Calculated properties

## cesium titanium sulfide (Cs2TiS3) (Cmcm, orthorhombic), species: CuS Li2S, start: crystal
r²SCAN+rVV10 results
energy given off on taking up solid CuS: 0.21 eV per formula unit of CuS
mass that the first step takes up as CuS: 35.9 %
energy given off on taking up solid Li2S: 0.18 eV per formula unit of Li₂S
mass that the first step takes up as Li2S: 11.2 %